{"compound": "Cu with 0.18% Zr, 80 nm grains and Σ5(310) boundaries", "method": "PBE segregation energy in McLean's isotherm", "residual solute content in the grains [at%]": 0.037}
{"compound": "NpOS", "space_group": "P4/nmm", "system": "face: (0 0 1)", "method": "r2SCAN, with faces that PET-OMat relaxed and DFT didn't", "formation energy of a 5 nm nanoparticle (slabs relaxed with an MLIP only) [eV per atom]": -2.762}
{"compound": "EuMgF4", "space_group": "Cmc21, no. 36", "method": "r²SCAN", "remark": "the magnetic order is undecided", "net magnetic moment μ [μB/atom]": 1.2}
{"compound": "CeIr2Zn2", "space_group": "I4/mmm, no. 139", "system": "(112) surface plane", "method": "learned potential, on a structure that it relaxed and DFT didn't", "MLIP adsorption energy of N (MLIP-relaxed structure, no DFT relaxation) [eV]": 0.44, "MLIP adsorption energy of O (MLIP-relaxed structure, no DFT relaxation) [eV]": -0.67, "E_ads(N) − E_ads(O) from an MLIP (MLIP-relaxed structure, no DFT relaxation) [eV]": 1.11}
{"compound": "K2H2TeO5", "space_group": "P-1, no. 2", "system": "gap: HSE06", "method": "the Bethe-Salpeter equation (on r2SCAN's bands, from HSE06's gap)", "optical gap (first bright exciton, based on the HSE06 fundamental gap) [eV]": 3.58}
{"compound": "Ba2CaB6O12", "space_group": "R-3, no. 148", "method": "r2SCAN+rVV10", "net magnetic moment μ [μB/atom]": 0.0}
{"compound": "NaInO2", "space_group": "R-3m", "experiment": "band gap = 3.9 eV (powder)", "method": "DD-r2SCANH with spin-orbit coupling", "theoretical band-gap energy [eV]": 4.9}
{"compound": "LiBiCr2O8", "space_group": "I-4, no. 82", "method": "HSE", "theoretical band-gap energy [eV]": 2.8}
{"compound": "MnOCl", "space_group": "P21/m, no. 11", "method": "r2SCAN+rVV10", "highest magnetic moment on any atom [Bohr magnetons]": 3.24, "saturation magnetization [T]": 0.00}
{"compound": "Ba3Cu2Au2", "space_group": "Immm, no. 71", "system": "(010) surface plane", "method": "GGA-PBE", "surface formation energy [J m⁻²]": 0.2}
{"compound": "SrO2", "space_group": "I4/mmm, no. 139", "system": "compare: structure", "method": "LDA against the same structure", "ΔE (LDA) relative to the lower-lying structure reported for this attempt [meV/atom]": 16}
{"compound": "AcThN2", "space_group": "R-3m, no. 166", "system": "(0001) surface plane", "method": "GGA-PBE", "electron work function [eV]": 2.8}
{"compound": "CsRbH2", "space_group": "P4/mmm, no. 123", "method": "r2SCAN+rVV10", "theoretical band-gap energy [eV]": 3.0}
{"compound": "Na3RhCl6", "space_group": "P-31c, no. 163", "system": "H in an interstitial position", "method": "r2SCAN, against HSE06's band edges", "deepest defect level measured from the nearest band edge [eV]": 1.64, "donor level of interstitial hydrogen below the conduction-band minimum [eV]": 1.64, "acceptor ionisation energy (EA − EV) [eV]": 2.22}
{"compound": "CuPO4", "space_group": "C2/c", "system": "(111) surface", "method": "r2SCAN+rVV10", "IP [eV]": 8.6}
{"compound": "MgO: MgO with 2 B, 1 C and 2 O added, and 2 Mg removed, structure 73b293", "method": "PBEsol", "ΔE vs. initial structure [eV]": -11.98}